Calculated properties

r2SCAN+rVV10 gives an adsorbed antimony cluster of 2 atoms on single-layer WSe₂ (most stable isomer lying flat on the surface) a shortest Sb-Sb distance within the cluster of 2.49 Å, a shortest distance to a surface Se atom of 3.71 Å, a net Bader charge on the cluster of 0.04 e, a net Hirshfeld spin moment on the cluster of 0.0 μB and an adhesion energy against the free cluster frozen in this shape (positive if bound) of 0.34 eV.

r2SCAN+rVV10 predicts that 2-atom Sb nucleus on a substrate-free MoS₂ monolayer with one S vacancy for every 16 top S sites (lowest-energy non-flat-lying structure) has a shortest Sb-Sb distance within the cluster of 2.69 Å, a shortest distance to a surface Mo atom of 2.69 Å, a net Bader charge on the cluster of 0.22 e, a net Hirshfeld spin moment on the cluster of 1.7 μB and an adhesion energy against the free cluster frozen in this shape (positive if bound) of 2.21 eV.

PBEsol predicts that Sb_3 on clean distorted-cubic TaN(100) (most stable isomer lying flat on the surface) (remark: a soft, vacancy-free slab, unlike the real crystal) has a shortest Sb-Sb distance within the cluster of 2.80 Å, a shortest distance to a surface Ta atom of 2.89 Å, a net Bader charge on the cluster of -0.63 e, a net Hirshfeld spin moment on the cluster of 0.0 μB and an adhesion energy against the free cluster frozen in this shape (positive if bound) of 4.69 eV.

r2SCAN+rVV10 gives the m-HfO₂(1̄11)-supported Sb_2 cluster (bare support) (most stable isomer lying flat on the surface) a shortest Sb-Sb distance within the cluster of 2.60 Å, a shortest distance to a surface O atom of 2.08 Å, a net Bader charge on the cluster of 0.11 e, a net Hirshfeld spin moment on the cluster of 0.0 μB and an adhesion energy against the free cluster frozen in this shape (positive if bound) of 1.57 eV.

PBEsol gives a cluster of 5 Sb atoms on the clean β-Mo₂N(001) surface (lowest-energy non-flat-lying structure) a shortest Sb-Sb distance within the cluster of 2.76 Å, a shortest distance to a surface Mo atom of 2.77 Å, a net Bader charge on the cluster of -0.75 e, a net Hirshfeld spin moment on the cluster of 0.0 μB and an adhesion energy against the free cluster frozen in this shape (positive if bound) of 11.34 eV.

r2SCAN+rVV10 predicts that Sb_5/α-cristobalite SiO₂(101), F coverage 4.9 per nm² (most stable isomer lying flat on the surface) (remark: the flat form isn't level) has a shortest Sb-Sb distance within the cluster of 2.66 Å, a shortest distance to a surface F atom of 3.47 Å, a net Bader charge on the cluster of 0.11 e, a net Hirshfeld spin moment on the cluster of 1.0 μB and an adhesion energy against the free cluster frozen in this shape (positive if bound) of 0.53 eV.

r2SCAN+rVV10 gives 6-atom antimony cluster on the (111) surface of silicon, each top Si atom capped by one H (lowest-energy non-flat-lying structure) a shortest Sb-Sb distance within the cluster of 2.85 Å, a shortest distance to a surface H atom of 2.91 Å, a net Bader charge on the cluster of 0.07 e, a net Hirshfeld spin moment on the cluster of 0.0 μB and an adhesion energy against the free cluster frozen in this shape (positive if bound) of 0.61 eV.

r2SCAN+rVV10 gives a 5-atom Sb cluster on bare TiN(100) (lowest heaped or upright form) a shortest Sb-Sb distance within the cluster of 2.80 Å, a shortest distance to a surface N atom of 2.21 Å, a net Bader charge on the cluster of -0.90 e, a net Hirshfeld spin moment on the cluster of 0.0 μB and an adhesion energy against the free cluster frozen in this shape (positive if bound) of 5.42 eV.

r2SCAN+rVV10 gives 2-atom antimony cluster on the (110) surface of tantalum (most stable isomer lying flat on the surface) a shortest Sb-Sb distance within the cluster of 3.05 Å, a shortest distance to a surface Ta atom of 2.77 Å, a net Bader charge on the cluster of -1.10 e, a net Hirshfeld spin moment on the cluster of 0.0 μB and an adhesion energy against the free cluster frozen in this shape (positive if bound) of 7.62 eV.

PBEsol predicts that Sb_6 on bare β-Mo₂N-type tetragonal W₂N(001) (most stable isomer lying flat on the surface) (remark: the surface is metastable, as it has a lower form) has a shortest Sb-Sb distance within the cluster of 2.80 Å, a shortest distance to a surface W atom of 2.81 Å, a net Bader charge on the cluster of -1.06 e, a net Hirshfeld spin moment on the cluster of 0.0 μB and an adhesion energy against the free cluster frozen in this shape (positive if bound) of 22.02 eV.

r2SCAN+rVV10 gives a 3-atom Sb cluster on bare α-Al2O3(0001) (lowest flat-lying form) (remark: the flat form isn't level) a shortest Sb-Sb distance within the cluster of 2.77 Å, a shortest distance to a surface O atom of 2.15 Å, a net Bader charge on the cluster of 0.02 e, a net Hirshfeld spin moment on the cluster of 0.7 μB and an adhesion energy against the free cluster frozen in this shape (positive if bound) of 2.05 eV.

r2SCAN+rVV10 predicts that an adsorbed antimony cluster of 6 atoms on single-layer WS₂ (lowest-energy non-flat-lying structure) has a shortest Sb-Sb distance within the cluster of 2.85 Å, a shortest distance to a surface S atom of 3.63 Å, a net Bader charge on the cluster of 0.13 e, a net Hirshfeld spin moment on the cluster of 0.0 μB and an adhesion energy against the free cluster frozen in this shape (positive if bound) of 0.84 eV.

r2SCAN+rVV10 gives 6-atom antimony cluster on the (110) surface of molybdenum (lowest-energy non-flat-lying structure) a shortest Sb-Sb distance within the cluster of 2.74 Å, a shortest distance to a surface Mo atom of 2.69 Å, a net Bader charge on the cluster of -1.25 e, a net Hirshfeld spin moment on the cluster of 0.0 μB and an adhesion energy against the free cluster frozen in this shape (positive if bound) of 14.00 eV.